Simulation summary

a free-standing (011) film of 8 cation layers cut from monoclinic (P21/c) ZrO2, with 1 HCl taken up on each face per 38 Å² cell
functional: r²SCAN+rVV10
remark: not checked against measurements
surface stress along the cell's 5.13 Å edge (positive if tensile): -1.73 N/m
surface stress perpendicular to the cell's 5.13 Å edge (positive if tensile): 1.69 N/m
magnitude of the shear surface stress along the cell's 5.13 Å edge: 0.15 N/m